crystal  symmetry  theory  remark  E_f [eV atom⁻¹]
KErS2  P63/mmc  DFT-PBEsol  -  -1.83
Ba2PbScTi2O9  P-3m1  mBEEF  -  -3.00
AlGa₅P₄Sb₂  No. 25  DFT-PBEsol  -  -0.28
BiIn₄S₃  No. 139  PET-MAD-S 1.6 (machine-learned potential)  -  -0.42
Ba₂Ca₂SbBiS  No. 107  DFT (LDA)  doubtful: it includes the strain energy of another functional's geometry  -1.41
HgInGa4Se8  P-42m  DFT (LDA)  doubtful: it includes the strain energy of another functional's geometry  -0.44
Ag3BiSe4  P-43m  DFT-r2SCAN  -  -0.11
La2Si2O7  Fd-3m  revTPSS  doubtful: it includes the strain energy of another functional's geometry  -2.92
Ni₂Co₂₀FeMn  No. 38  DFT-PBEsol  doubtful  0.01
Co2AgNi2Al5  Amm2  PET-OMat-S (machine-learned potential)  -  -0.46
AlCoSc₂O₆  No. 146  DFT-r2SCAN  -  -3.05
CuHgSSe  No. 156  PET-OMat-S (machine-learned potential)  -  -0.10
bilayer nickelate Ni₂La₃O₆  -  DFT-r2SCAN  -  -2.76
Pb5Mg2Se2Te5  R3m  MACE-MPA-0 (machine-learned potential)  -  -0.58
WAl2  I4/mmm  RPA@r²SCAN  -  0.05
Al₃PAs₂  No. 119  PET-OMat-S (machine-learned potential)  -  -0.52